Simulation summary

Hf$_3$Zr$_2$S$_8$Te$_2$ (P-3m1), neutral Zr$_\text{Hf}$ (site 2 of 2), relative to the pure elements, supercell of 45 atoms
functional: DFT (r2SCAN)
remark: doubtful: it includes the strain energy of another functional's geometry
formation energy: -0.01 eV

In3Al3NP5 (P3m1), Ga substituting for Al (site 1 of 3), 1 in 9
functional: hybrid DFT (HSE06)
remark: doubtful: it includes the strain energy of another functional's geometry
substitution energy: 0.46 eV

ZrTiO$_4$, (110) film, thickness ≈ 7 Å, indexed as {100} in the underlying tetragonal cell, S substituted for the outermost O
functional: DFT-PBEsol
electron affinity: 5.84 eV

YbNi2Ge2 (I4/mmm), (100) surface, 6.0 Å film
functional: DFT (r2SCAN)
⟨d$_{NN}$⟩: 2.421 Å
film thickness measured between the outermost atomic centers: 4.267 Å
smallest interatomic separation: 2.234 Å

Ga3Al2P3Sb2 (R3m)
functional: MS-PBEl
density of states N(E) averaged over approximately E$_F$ ± 0.4 eV: 0.033 states/eV per atom

ScNi$_6$Si$_6$ (P-31m), Mn$_\text{Ni}$, sublattice concentration 1/18
functional: DFT (r2SCAN)
substitution energy: 0.76 eV

Zr$_5$MoRh$_4$ (P4/mmm), (1 1 0) surface plane, 9.3 Å thin film
functional: rMS-RPBEl
electron work function: 3.76 eV

Ta$_5$Ru$_6$Pt (C2/m), neutral Vac$_\text{Ta}$ (site 2 of 3), relative to the pure elements, supercell of 24 atoms
functional: hybrid DFT (HSE06)
remark: doubtful: it includes the strain energy of another functional's geometry
formation energy: 3.79 eV

La$_2$Ir$_2$Cu (C2/m)
functional: HSE12s
density of states N(E) averaged over approximately E$_F$ ± 0.4 eV: 0.469 states/eV per atom

PaO$_2$ (Fm-3m), (1 1 1) surface plane, 12.5 Å thin film
functional: DFT (r2SCAN)
theoretical electronic band gap: 0.00 eV

LuLaO$_2$ (R-3m), neutral H$_\text{i}$, relative to the pure elements, supercell of 28 atoms
functional: DFT (LDA)
remark: doubtful: it includes the strain energy of another functional's geometry
formation energy: -0.20 eV

NaBaHgBi (F-43m)
functional: DFT-PBEsol
Voigt–Reuss–Hill shear modulus: 11.84 GPa
Young's modulus E in the Hill approximation: 31.09 GPa
elastic tensor component C$_{11}$: 46.33 GPa
elastic tensor component C$_{12}$: 18.25 GPa
elastic tensor component C$_{44}$: 10.57 GPa